According to r2SCAN, Ag2 K3 in C2/c has a net magnetic moment μ of 0.00 Bohr magnetons per atom.
According to rev-vdW-DF2, 3R-niobium(IV) sulfide has a net magnetic moment μ of 0.00 Bohr magnetons per atom.